Compound, Symmetry, Theory, E_f [eV per atom]
C54 TiGe2, Fddd, PET-OMat-S (machine-learned potential), -0.43